formula, case, method, "fluorine-aluminum distance in the transition-state geometry, for the bond that forms [Å]", "niobium-oxygen distance in the transition-state geometry, for the bond that forms [Å]", interatomic Nb-F distance in the activated complex (bond cleaved by the reaction) [Å], lower bound on the imaginary frequency of the transition state [cm^-1]
clean (0001) facet of α-Al2O3, "ligand transfer O* + NbF5 → O-NbF4* + F*, which hands F to a top Al atom (originally bonded to 3 O), 1.37 nm² surface cell", r2SCAN+rVV10, 1.68, 1.95, 2.73, 107